Calculated properties

1. HfTiSe2Te2 (space group P3m1, No. 156): r2SCAN+D3(BJ)-ATM near-Fermi-level density of states (DOS, window half-width ≈ 0.4 eV) 0.367 states/eV per atom
2. CuInSn2 (space group P4/mmm): PBEsol+SOC near-Fermi-level density of states (DOS, window half-width ≈ 0.4 eV) 0.428 states/eV per atom
3. Y3Pd2(100) (space group P4/mbm, No. 127), 7.7 Å film: MS-PBEl (remark: doubtful: it includes the strain energy of another functional's geometry) surface energy γ 1.2 J m-2
4. Ba2Au (space group I4/mmm, No. 139), Sr_Ba center, 1 in 18: PBEsol near-Fermi-level density of states (DOS, window half-width ≈ 0.4 eV) 0.877 states/eV per atom
5. Zr3Ni4Si2 (space group P31m), neutral Zr vacancy, 27-atom cell, from the pure elements: HSE06 (remark: doubtful: it includes the strain energy of another functional's geometry) energy of formation 4.0 eV
6. Ta4Cr3C7 (space group R3), F substituting for C (site 3 of 3), 7.14% F: HSE06 near-Fermi-level density of states (DOS, window half-width ≈ 0.4 eV) 0.179 states/eV per atom, spin polarisation of the electronic states near the Fermi level -7.59 %, net spin magnetic moment per cell 13.24 μ_B, maximum local spin moment 2.484 μ_B
7. Zr2WGe2 (space group P4/mbm, No. 127): PBEsol bulk modulus B 174 GPa
8. FeAs4 (space group C2/m, No. 12), Se_As center (next to 3 As and 1 Fe), 1 in 24: r2SCAN ΔE_sub 0.8 eV
9. Cu2CoCrO4 (space group C2/m, No. 12), F_O center (next to 3 Co and 1 Cu), 1 in 16: PBEsol a-axis lattice constant 4.901 Å, lattice parameter b 2.900 Å, lattice parameter c 11.43 Å, average distance from the dopant site to its 4 nearest neighbors 1.996 Å, lattice volume change on a per-atom basis 1.254 %
10. Fe3RhSb8 (space group P2/m, No. 10): OFR2 near-Fermi-level density of states (DOS, window half-width ≈ 0.4 eV) 0.559 states/eV per atom, spin polarisation of the electronic states near the Fermi level -22.71 %, maximum local spin moment 0.893 μ_B
11. RbTiSe2(001) (space group C2/c, No. 15), 5.5 Å film: HSE06 net spin moment 0.2 μ_B/atom
12. IrPTe (space group P21/c), (001) surface, 9.1 Å film: TPSS computed VBM–CBM gap 0.0 eV